Simulation summary

When rhombohedral tungsten disulfide is calculated with PET-OMAD-S (machine-learned potential) (remark: doubtful: it includes the strain energy of another functional's geometry), the formation energy is -0.91 eV per atom. In experiments on WS2 (P63/mmc), the formation enthalpy is -259.41 kJ/mol (298 K).
We ran PET-OMat-S (machine-learned potential) on Ti2TaNbW4 (P2/m) and found that its volume is 16.7 Å³ per atom.